When LaH2F (P6/mmm) is calculated with PW91, the ΔH_f is -1.68 eV/atom.